Calculated properties

Task: estimate the r²SCAN result for an O atom (bonded to 2 In and 1 Zn; 2.99 Å from the defect) at an O vacancy holding one H (charge +1; as H on metal; the missing O was bonded to 1 In, 1 Ga and 2 Zn; nearest metals Ga at 1.9 Å, Zn at 2.1 Å, Zn at 2.5 Å, In at 2.6 Å and Ga at 3.5 Å) in a-InGaZnO4 obtained at a quenching rate of 3 K ps⁻¹ (remark: such values missed their lab check; a learned potential made the glass).
Answer: ¹⁷O quadrupole coupling C_Q (eQV_zz/h) 5.57 MHz and asymmetry parameter η of the electric field gradient tensor 0.53

Task: estimate the optB88-vdW//r2SCAN+rVV10 result for the reaction O-H* + ZrCp(NMe2)3 → O-Zr(C5H5)(NMe2)2* + HNMe2 (with further changes of bonds; ZrCp(NMe2)3 = (cyclopentadienyl)tris(dimethylamido)zirconium) on non-crystalline SiO2 with 4.1 surface OH groups per square nanometer (1.45 nm² periodic slab model) (remark: not checked against measurements; one patch of a glass that a learned potential made; the gaseous product is hardly bound there; the slab has a lower form).
Answer: reaction energy with the products still adsorbed, referenced to the separated reactants -2.19 eV